Computed values

Calculations on gaseous MoSF3 (name: trifluorosulfidomolybdenum) with binary-encounter-Bethe (BEB) theory on G0W0 levels//ωB97X-D3(BJ) (remark: not checked against measurements) yield a total electron-impact ionization cross section at 70 eV of 11.0 Å², a total electron-impact ionization cross section at 100 eV of 11.3 Å², a total electron-impact ionization cross section at 200 eV of 9.66 Å², a total electron-impact ionization cross section at 500 eV of 6.08 Å² and a total electron-impact ionization cross section at 1000 eV of 3.79 Å². Calculations on substitutional Ni on the Ga site (Ni_Ga) in monoclinic Ga2O3 (q = +1 defects on Ga(oct) sites at 1E20/cm³, excl. free-carrier scattering) with r²SCAN + T-matrix and Boltzmann transport (remark: this method missed its lab check on dopants that give free carriers; the defect's scattering is probably a little low; the change in the bonds probably reaches beyond the atoms calculated) yield a mean phonon-defect scattering rate from the force-constant change alone (1.5 THz) of 0.66 ns⁻¹, a mean phonon-defect scattering rate from the force-constant change alone (2 THz) of 2.4 ns⁻¹, a mean phonon-defect scattering rate from the force-constant change alone (3 THz) of 9.5 ns⁻¹, a mean phonon-defect scattering rate from the force-constant change alone (4 THz) of 33 ns⁻¹ and a mean phonon-defect scattering rate from the force-constant change alone (6 THz) of 57 ns⁻¹. With G0W0@ωB97X-D3(BJ)//ωB97X-D3(BJ), we obtain for gaseous VCl3(NHtBu) (name: (tert-butylamido)trichlorovanadium) (remark: not checked against measurements) a binding energy of occupied level 19 (counted from the highest, with levels of like energy grouped) of 14.0 eV, a binding energy of occupied level 20 (counted from the highest, with levels of like energy grouped) of 14.5 eV, a binding energy of occupied level 21 (counted from the highest, with levels of like energy grouped) of 15.0 eV, a binding energy of occupied level 22 (counted from the highest, with levels of like energy grouped) of 15.9 eV, a binding energy of occupied level 23 (counted from the highest, with levels of like energy grouped) of 16.1 eV and a binding energy of occupied level 24 (counted from the highest, with levels of like energy grouped) of 16.9 eV. Calculations on a near-interfacial V_Si center in a HfSiO4-on-Si(001) stack (3.1 Å inside the Si from Si/HfSiO4 interface 1 (top (001) face of Si), site with 4 bonds to Si) with HSE06 hybrid DFT (remark: one site in one model; one charge is only metastable; includes a wider rearrangement of the stack; the defect moves or rebonds away from this site; this method missed its lab check) yield a vertical level above valence band of Si (charge -1 to 0) of 1.21 eV, a relaxation energy after the vertical transition (charge -1 to 0) of 0.15 eV and a mass-weighted displacement ΔQ between the charge states (0/-1) of 2.8 amu^½ Å. With PBEsol ΔSCF on r²SCAN+rVV10 geometries, we obtain for a surface C atom (bonded to 3 H, and to C of the adsorbate; 0.2 Å above the adsorbate-free surface's top heavy atom) beside reacted MeCHO (turned into C3H7O (with CH3 from the slab, on Si)) on a-SiO2 carrying 2.1 trimethylsilyloxy groups and 2.1 OH per square nanometre (θ = 0.69 nm⁻²) (remark: its lab check passed, but had no case like this; one small patch, and a learned potential made the glass; the surface is metastable, as it has a lower form; other products may be lower) a core-level C 1s binding energy (from the vacuum level of the adsorbate-free surface, calibrated to one measured line) of 289.33 eV. With DD-PBE0 on HSE06 geometries, we obtain for substitutional Rh on the Ga site (Rh_Ga) in alpha-GaN (charge +1, spin 1/2, about C1 symmetry, nucleus: Ga with 4 N at 1.93 to 1.98 Å, 3.25 Å from the atom with the most spin) (remark: the isotropic part lacks core polarization) an isotropic ⁶⁹Ga hyperfine coupling a of 33.2 MHz and an axial ⁶⁹Ga hyperfine coupling b (A∥ = a + 2b) of 2.98 MHz. With PBEsol on HSE06 geometries, we obtain for W on In's site in InGaZnO4 [P2/m] (Ga and Zn ordered in rows, charge +1, spin 1, on the In site with 6 O at a mean 2.19 Å, about C2h symmetry, nucleus: O with 1 Ga at 1.95 Å and 3 In at 2.20 to 2.24 Å, 3.99 Å from the atom with the most spin, mean of 2 alike) (remark: sensitive to the k-mesh) an isotropic ¹⁷O hyperfine coupling a of -9.09 MHz, an axial ¹⁷O hyperfine coupling b (A∥ = a + 2b) of 0.57 MHz, a quadrupole coupling eQVzz/h of ¹⁷O of -1.65 MHz and a net spin on the atom (in its Voronoi cell) of 0.016 electrons. Calculations on a single Cu adatom on Ta(110) with Sb in a quarter of its top layer with GGA-PBEsol (remark: not checked against measurements; the adatom is metastable, as it's lower once it enters or rearranges the surface; probably depends on the cell's size; the added element's arrangement is assumed) yield a barrier for exchange with a surface atom of 0.723 eV.